Simulation summary

Compound  Symmetry  System  Functional  Remark  Binding energy (positive if they attract) (Al_Hf(0) + Ti_Hf(+1) → Al_Hf–Ti_Hf(+1)) [eV]
o-HfO2  Pca2_1  Ti substitutional on Hf adjacent to an Al substitutional on Hf  r2SCAN meta-GGA  the host may rearrange around Al_Hf–Ti_Hf(+1)  0.29